Calculated properties

Task: estimate the rev-vdW-DF2 on r2SCAN+rVV10 geometries result for one molecule of Cl2 on a freestanding graphene monolayer missing two fused six-membered rings (10 atoms), with one hydrogen atom on each of the 8 pore-edge atoms (remark: r2SCAN+rVV10 missed its lab check on the few such cases measured; Cl comes free of the sheet; one such state, which may not be the lowest).
Answer: energy relative to the free gas (dissociated) -1.03 eV

Q: What does HSE06-D3(BJ) on r2SCAN+rVV10 geometries give for one H2O molecule on a substrate-free single-layer h-BN nanosheet with a triangular N-centered tetravacancy lined by 6 O atoms in place of the original rim atoms (remark: r2SCAN+rVV10 missed its lab check on the few such cases measured; partly strain, at r2SCAN+rVV10's lattice constant)?
A: The ΔE_TS for permeation (vs. free gas) is 0.48 eV and the permeation barrier from the physisorbed state is 0.85 eV.